Calculated properties

crystal; theory; result
substitutional Ga on Si site 8 (7 Ti and 2 Si neighbors) in the film of the amorphous Ti₀.₅₀Si₀.₅₀/Si contact (sample 15); a tunnelling model on r²SCAN (our DFT code, on VASP's structure, k points: 4); log10(contact resistivity in ohm-cm²) -8.98
Sb migration along Si³⁺-O-Si⁴⁺ at the Si(110)/SiO₂ interface under -1.2% strain (model A, across site 19, Si-O-Si angle 143°); HSE06 (VASP, on relaxed structures); "formation energy (reference: atom in c-Si) 4.12 eV; reaction energy of the hop -1.82 eV; migration barrier 0.196 eV"
P at void site 1 (neighbors: 1 Ti, 3 Ge, 3 Si) in the film of an a-Ti₀.₅₀(Si,Ge)0.50/Si₀.₅Ge₀.₅ contact (wide sample 3); r²SCAN (VASP, unrelaxed); "segregation energy E_seg from the bulk 1.82 eV; ΔΦBn -0.058 eV"
C hopping along O-Si⁴⁺-O at a Si(110)/SiO2 interface, model A (around 4: Si-O-Si 128° and 177°); PET-MAD (a learned potential); "formation energy (reference: atom in c-Si) 4.11 eV; reaction energy of the hop 0.280 eV"
interstitial Sn in the amorphous film of an a-Ti₀.₅₀Si₀.₅₀/Si contact (site 1, 4 Ti and 5 Si neighbors, sample 23); a tunnelling model on HSE06 + spin-orbit coupling; log10(contact resistivity in ohm-cm²) -9.23
O adsorbed on monolayer Ru on Ir(111) under +8% strain; PET-MAD (a learned potential); "E_ads(O) at 1/4 ML -4.41 eV; incremental adsorption energy of O from 1/4 to 1/2 ML coverage -3.73 eV; differential adsorption energy of oxygen on going from 1/2 to 1 monolayer -2.84 eV; ν(O–surface) at 1/4 ML coverage 400 cm-1"
Si⁴⁺–O–Si⁴⁺ diffusion path of gallium across site 47 (Si–O–Si = 167°) in a-SiO₂ in the presence of an O vacancy; r²SCAN (VASP, relaxed); "formation energy (reference: atom in c-Si) 1.84 eV; reaction energy of the hop 0.800 eV"
O2 on Pt(111), with oxygen at 1/2 ML; PET-MAD (a learned potential, free layers: 2, layers: 4); "O₂ dissociation barrier 0.00 eV; ΔE for dissociative adsorption of O₂ -1.02 eV"
Al_Si defect coordinated to 1 Ge and 3 Si at site 1 in plane 5 of Si₀.₅Ge₀.₅/a-Ti₀.₃₃(Si,Ge)0.67 junction sample 4; r²SCAN (our DFT code, on VASP's structure); "segregation energy E_seg from the bulk -0.222 eV; ΔΦBn 0.939 eV"
C in a void of the film (site 3, with 1 Ti and 4 Si as neighbours) at a contact of amorphous Ti0.50Si0.50 on Si, sample 2; r²SCAN (VASP, relaxed); "segregation energy E_seg from the bulk -0.307 eV; ΔΦBn 0.0398 eV; dopant-induced volume change ΔV 10.2 Å³"
sulfur dopant replacing germanium at site 3 of atomic plane 1 (coordinated by 1 Ge and 3 Si) at the interface between Si₀.₅Ge₀.₅ and amorphous Ti₀.₅₀(Si,Ge)0.50, sample 11; PET-MAD (a learned potential, unrelaxed); segregation energy E_seg from the bulk -0.633 eV
oxygen on a monolayer of Ag on Ir(111) at -2% strain; r²SCAN (our DFT code); "E_ads(O) at 1/4 ML -0.294 eV; work function change at 1/4 ML 1.37 eV"
Σ13(510) CSL boundary in W with solute P placed interstitially at site no. 1; PET-MAD (a learned potential); "mean segregation energy ΔE_seg per point defect -3.39 eV; grain boundary excess volume 0.516 angstrom"
O adsorbed on monolayer Ru on Re(0001) after exposure to 1000 L of O₂ at 350 K; PET-MAD (a learned potential); "E_ads of the last O atoms -1.97 eV; average oxygen chemisorption energy -3.02 eV"
a (20-23) grain boundary in Ru with S in hole 1 and C in hole 3 and S for its roomy atom and its tight atom taken out; DFT-r2SCAN; "mean segregation energy ΔE_seg per point defect -1.67 eV; EGB -0.304 J m-2; grain boundary excess volume 1.48 angstrom; resistance-area product 1.041 fΩ m²"
(213̄0) ruthenium grain boundary; LDA (CP2K, unrelaxed, basis: double-ζ polarised); resistance-area product 0.6006 fΩ m²
Σ27(115) copper grain boundary with sulfur occupying interstice 1; PET-MAD (a learned potential); "mean segregation energy ΔE_seg per point defect -0.161 eV; EGB 0.622 J m-2; grain boundary excess volume 1.12 angstrom"
oxygen on a monolayer of Ni on Cu on Ni(111) at +2% strain; the mean of r²SCAN and BEEF-vdW; "E_ads(O) at 1/4 ML -2.70 eV; incremental adsorption energy of O from 1/4 to 1/2 ML coverage -1.66 eV; differential adsorption energy of oxygen on going from 1/2 to 1 monolayer -0.089 eV; work function change at 1/4 ML 0.77 eV; ν(O–surface) at 1/4 ML coverage 497 cm-1; E(swapped) − E(unswapped) for the top two layers under oxygen 0.39 eV/atom"
Mo Σ9(221) grain boundary (structure 2); LDA (SIESTA, unrelaxed, basis: double-ζ polarised); resistance-area product 0.8849 fΩ m²
Σ27(115) grain boundary in Cu with C at interstitial site 1 and substitutional S at the loose site; r²SCAN (our DFT code, relaxing); "mean segregation energy ΔE_seg per point defect -0.415 eV; EGB 0.00181 J m-2; grain boundary excess volume 1.30 angstrom; resistance-area product 0.6957 fΩ m²"
the insertion of Sn(OH)2 into H3Sn-NH2; OrbMol (a learned potential, on PBE0 structures); "dissociation energy of the complex back to reactants 96.25 kJ/mol; insertion barrier relative to separated reactants 64.48 kJ/mol; reaction energy ΔE 35.99 kJ/mol"
O/Cu(111) at +2% strain; the mean of r²SCAN and BEEF-vdW; "E_ads(O) at 1/4 ML -1.64 eV; incremental adsorption energy of O from 1/4 to 1/2 ML coverage -0.394 eV; differential adsorption energy of oxygen on going from 1/2 to 1 monolayer 1.01 eV; work function change at 1/4 ML 1.01 eV; ν(O–surface) at 1/4 ML coverage 439 cm-1; E(swapped) − E(unswapped) for the top two layers under oxygen 0.00 eV/atom"
Σ5(310) Mo GB co-doped with S (interstitial position 1) and C (compact substitutional position); PET-MAD (a learned potential); "mean segregation energy ΔE_seg per point defect -1.55 eV; EGB -1.52 J m-2; grain boundary excess volume 1.37 angstrom"
AlF + H₃Si–NH₂ insertion reaction; HSE06 (Psi4); "dissociation energy of the complex back to reactants 22.74 kJ/mol; insertion barrier relative to separated reactants 58.98 kJ/mol; reaction energy ΔE -113.78 kJ/mol"